Simulation summary

interstitial B near the interface of HfO2/SiO2 on Si(001) (model 2), 0.0 Å into the amorphous SiO2 from interface 3, the second interface of SiO2 with HfO2, bonded to 2 O at charge +3, bonded to 2 Hf + 1 O at charge -1 by HSE06 (remark: one site in one model; one charge is only metastable; includes a wider rearrangement of the stack; the defect moves or rebonds away from this site; not converged with the cell's size; its depth differs with its charge; this method missed its lab check; includes rebonding) => mass-weighted displacement ΔQ between the charge states (+1/0) 29.7 amu^½ Å
4H-silicon carbide, carbon-site chlorine adjacent to silicon-site vanadium, on the quasi-cubic site of C and the quasi-cubic site of Si, net spin 1 μB at charge +3 and 2 μB at charge +2 by HSE06 => mass-weighted displacement ΔQ between the charge states (+3/+2) 1.36 amu^½ Å, largest displacement of an atom between the charge states (+3/+2) 0.17 Å
clean W(110) single-crystal surface, ordered monolayer of C6H6O (R-OH → RO* + ½ H2, R = phenyl), molecular coverage 4.04 nm⁻², 2 per periodic cell by BEEF-vdW on rev-vdW-DF2 geometries (remark: this kind of calculation missed its lab check; such changes were mostly too negative; a ring has leant over, and binds through its carbons) => change in work function on coating -1.08 eV
O vacancy plus F close to the interface between amorphous SiO$_2$ and a MoS$_2$ monolayer, d$_{int}$ = 1.8 Å (in a-SiO$_2$, from interface #1) by r²SCAN+rVV10 (remark: one site in one model; includes a wider rearrangement of the stack; not checked against measurements) => passivation reaction energy (negative if exothermic) exchanging atoms with F2 molecules (Fermi level at mid-gap of monolayer MoS2) -4.76 eV, passivation reaction energy (negative if exothermic) from HF, releasing 1/2 H2 (Fermi level at mid-gap of monolayer MoS2) -1.95 eV
GeH$_3$⁺ + hmds + 2 e⁻ channel of gas-phase electron-impact ionization of GeH$_3$(hmds), hmds: bis(trimethylsilyl)amido by ωB97M-V//ωB97X-D3(BJ) (remark: not checked against measurements) => thermochemical threshold energy at 0 K 11.67 eV
rutile SnO2 in P42/mnm, N on O's site, net spin 0 μB at charge +5 and 1 μB at charge +4 by HISS (remark: it has rearranged away from the named sites; the same atoms are lower as another defect; an unsure charge correction; such values missed their lab check) => emission width at 0 K (electron capture at charge +5) 0.59 eV
a Ga vacancy with added 2 H near the interface of amorphous Al2O3 on amorphous InGaZnO4, 2.2 Å into the amorphous InGaZnO4 from interface 1 by TASK (remark: one site in one model; one charge is only metastable; the glass itself may hold the carrier; includes a wider rearrangement of the stack; the same calculation in HSE06 missed its lab check) => transition level above valence band of amorphous InGaZnO4 (+2/+1) -0.56 eV
Si$_2$N$_2$O (amorphous, surface groups per nm²: 1.7 NH$_2$, 3.4 OH, 3.4 NH), etch step (*O)SiF3 + HCl(g) → *OH + SiClF3(g) (HCl breaking the last Si-O back bond; once the site has reacted with 2 HF; the site also has a dative bond to *NH2), reactive Si, pre-reaction bond lengths F 1.64, F 1.64, F 1.67, N 1.75, O 1.77 Å, 1.77 Å bond broken, 1.18 nm² supercell by rev-vdW-DF2//r²SCAN+rVV10 (remark: r2SCAN+rVV10 missed its lab check on barriers; a higher saddle may lie on the way; a proton is already shared or passed in the adsorbed state; includes a rearrangement after desorption; its edge-sharing tetrahedra may be unusually reactive; one patch of a glass that a learned potential made; one site of one small amorphous model; other bonds change too; the reference surface relaxed to a lower form; the surface is metastable, as it has a lower form) => overall barrier (largest rise from any state to a later one, desorption included) 2.75 eV